{"formula": "substitutional hydrogen on an oxygen site, H_O, in amorphous indium aluminum zinc oxide (In:Al:Zn = 3:1:2)", "case": "defect charge -1, H bridging Zn and In at 1.69 and 1.97 Å respectively, H to nearest O 2.78 Å", "xc": "DFT (r2SCAN)", "remark": "a learned potential made the glass; this method's wavenumbers just missed their lab check", "highest harmonic wavenumber of H [cm-1]": 1368, "Bader charge of H [e]": -0.47}